First-principles data

Calculations on BaSrHfZrO6 (P4/nmm) with PBE (remark: doubtful: it includes the strain energy of another functional's geometry) yield a mixing energy relative to BaSrHf2O6 and BaSrZr2O6 in the P4/mmm structure of -0.291 meV/atom.

Calculations on Ba2HfO12Sr2Zr3 (P4mm) with PBE (remark: doubtful: it includes the strain energy of another functional's geometry) yield a mixing energy relative to BaSrHf2O6 and BaSrZr2O6 in the P4/mmm structure of -0.090 meV/atom.